Simulation summary

According to HSE06, C8H12ClCu (space group P-1) has a calculated band gap Eg of 5.24 eV.